DFT results

r2SCAN+U run on monoclinic TbBiV2W2O12 [#7] finished: density = 7.94 g/cm³, energy above competing phases = 0 meV/atom